DFT results

Ba2Ag3Al5 (Ibam)
functional: r²SCAN
volume per atom: 23.6 Å³/atom

Be2 F8 Ga1 K1 (C2/m)
functional: r²SCAN
effective hole mass 11° away from the [10−1] direction: 7.2 m0
m*h,b: 12 m0
effective hole mass 9° away from the [101] direction: 27 m0

F6 K1 Na2 Sb1 (R3)
functional: HSE
computed minimum vertical gap between the valence and conduction bands: 5.99 eV
computed electronic band gap Eg with SOC included: 5.89 eV
computed lowest direct energy gap with spin–orbit effects: 5.95 eV

Ba2LaTaO6 (C2/m)
functional: r²SCAN
formation energy per atom: -3.38 eV atom⁻¹

Ag1 Cl6 Cs1 Hf1 (P-31c)
functional: r2SCAN with spin–orbit coupling
spin splitting of the valence band: 0.00 meV
coefficient α of the SOC-induced valence-band spin splitting: 0.00 eV Å
conduction-band spin splitting Δc: 0.00 meV
spin-splitting strength α in the conduction band: 0.00 eV Å

pekovite (SrSi2B2O8)
functional: r²SCAN
effective mass of electrons: 0.53 m0

Ge2 Se1 Te1 (R-3m)
functional: r²SCAN
B/G: 1.21
longitudinal sound velocity vL: 4.45 km/s
shear wave velocity: 2.79 km/s
vm: 3.07 km/s
Debye characteristic temperature: 316 K
amorphous limit of the lattice thermal conductivity: 0.66 W/(m K)

Ag1 Mg2 O6 W1 (P1)
functional: r²SCAN
formation energy per atom: -2.12 eV atom⁻¹